Computed values

compound  space group  method  remark  energy of formation [eV per atom]
orthorhombic intermetallic Ru5Ir6Co  Immm  r2SCAN+rVV10  doubtful: it includes the strain energy of another functional's geometry  0.0
hexagonal strontium palladium copper arsenide Sr2PdCuAs2  P-6m2  LDA  doubtful: it includes the strain energy of another functional's geometry  -0.9